DFT (PBEsol) predicts that La3Co2Ni4 (space group C2/m) has an electronic DOS in a window of about ±0.2 eV centered on the Fermi energy of 0.875 states/eV per atom, an arithmetic mean of the Voigt and Reuss shear moduli of 31.90 GPa, a Young's modulus (Voigt–Reuss–Hill average) of 86.67 GPa, a Poisson's ratio from the Hill-averaged bulk and shear moduli of 0.359, a longitudinal sound velocity v$_l$ (polycrystalline) of 4.314 km/s and a transverse sound velocity v$_t$ of the polycrystalline aggregate of 2.025 km/s.
HSEsol gives AgAu$_2$Mn(100) (space group No. 119) (4.0 Å thick layer) (remark: doubtful) an electronic DOS in a window of about ±0.2 eV centered on the Fermi energy of 0.349 states/eV per atom and a degree of spin polarisation around E$_F$ of 0.48 %.
r2SCAN meta-GGA predicts that Ag$_2$Mn$_2$AsS$_6$(110) (space group No. 12) (10.1 Å thick layer) (remark: not the ground state) has an electronic DOS in a window of about ±0.2 eV centered on the Fermi energy of 0.299 states/eV per atom, a degree of spin polarisation around E$_F$ of 34.49 % and a maximum local spin moment of 3.731 μ_B.
optB88-vdW predicts that MoW$_2$Ta$_3$(100) (space group No. 10) (8.4 Å thick layer) has an electronic DOS in a window of about ±0.2 eV centered on the Fermi energy of 0.927 states/eV per atom.
r2SCAN+SOC predicts that Nb2Rh (space group I4/mcm) has an electronic DOS in a window of about ±0.2 eV centered on the Fermi energy of 0.779 states/eV per atom.
DFT-LDA gives a (110)-oriented film of GaO (thickness of about 9 Å, with substitution of the outermost Ga by Al) (remark: doubtful: a missing or small moment may come from starting with too little spin, or none) an electronic DOS in a window of about ±0.2 eV centered on the Fermi energy of 0.482 states/eV per atom.
DFT-LDA predicts that NiTi$_2$(010) (space group No. 63) (8.6 Å thick layer) has an electronic DOS in a window of about ±0.2 eV centered on the Fermi energy of 1.375 states/eV per atom.
vdW-DF-cx predicts that the (11-20) surface of TaNbN2 (space group P-6m2) (7.3 Å film) has an electronic DOS in a window of about ±0.2 eV centered on the Fermi energy of 0.523 states/eV per atom.
DFT (PBEsol) gives Ti$_3$NbHfC$_5$(110) (space group No. 107) (4.4 Å thick layer) an electronic DOS in a window of about ±0.2 eV centered on the Fermi energy of 0.255 states/eV per atom.
HSEsol gives the (010) surface of Sc6GeSe2S3 (space group C2/m) (5.6 Å film) an electronic DOS in a window of about ±0.2 eV centered on the Fermi energy of 0.304 states/eV per atom.
MS-B86bl predicts that BiIn$_3$Au$_3$Sb$_2$ (space group No. 156) (remark: doubtful) has an electronic DOS in a window of about ±0.2 eV centered on the Fermi energy of 0.410 states/eV per atom.
vdW-DF-C09 predicts that the (110) surface of Mg2TiAu3 (space group P4/mmm) (8.9 Å film) has an electronic DOS in a window of about ±0.2 eV centered on the Fermi energy of 0.648 states/eV per atom and a maximum local spin moment of 1.038 μ_B.
DFT (PBEsol) predicts that Cu$_2$CaAs$_2$(11-20) (space group No. 164) (8.0 Å thick layer) has an electronic DOS in a window of about ±0.2 eV centered on the Fermi energy of 0.709 states/eV per atom.
DFT (PBEsol) gives the (0001) surface of Ni2ZnAl2 (space group P-3m1) (14.6 Å film) an electronic DOS in a window of about ±0.2 eV centered on the Fermi energy of 0.481 states/eV per atom.
HSE06 hybrid DFT predicts that C14 Laves phase Tc$_2$Sc(10-10) (9.0 Å thick layer) has an electronic DOS in a window of about ±0.2 eV centered on the Fermi energy of 0.451 states/eV per atom.
MVS gives Zn$_4$Pd$_2$Ba$_3$(001) (space group No. 12) (8.8 Å thick layer) (remark: doubtful) an electronic DOS in a window of about ±0.2 eV centered on the Fermi energy of 0.684 states/eV per atom.
r2SCAN meta-GGA gives InTi$_4$GeN$_2$(11-20) (space group No. 187) (6.0 Å thick layer) an electronic DOS in a window of about ±0.2 eV centered on the Fermi energy of 0.527 states/eV per atom.
DFT (PBEsol) gives a (100)-oriented film of Ta$_4$N$_5$ (approximately 14 Å thick) an electronic DOS in a window of about ±0.2 eV centered on the Fermi energy of 0.300 states/eV per atom.
GAM gives Co$_2$ScBSi(100) (space group No. 107) (7.2 Å thick layer) an electronic DOS in a window of about ±0.2 eV centered on the Fermi energy of 0.647 states/eV per atom.
r2SCAN meta-GGA gives ZnRh$_2$Y$_2$(100) (space group No. 15) (19.1 Å thick layer) an electronic DOS in a window of about ±0.2 eV centered on the Fermi energy of 0.536 states/eV per atom.
HSE06 hybrid DFT gives Zr4SnPN2 (space group P-6m2) an electronic DOS in a window of about ±0.2 eV centered on the Fermi energy of 0.272 states/eV per atom.
r2SCAN meta-GGA predicts that AlGaCo$_2$(110) (space group No. 225) (10.0 Å thick layer) has an electronic DOS in a window of about ±0.2 eV centered on the Fermi energy of 0.550 states/eV per atom.
r2SCAN meta-GGA gives NbTiHfN$_3$ (space group No. 156) an electronic DOS in a window of about ±0.2 eV centered on the Fermi energy of 0.372 states/eV per atom.
HISS gives a (110)-oriented film of Ir$_8$Mg (~12 Å thick ({100} of the parent cubic lattice)) an electronic DOS in a window of about ±0.2 eV centered on the Fermi energy of 0.733 states/eV per atom.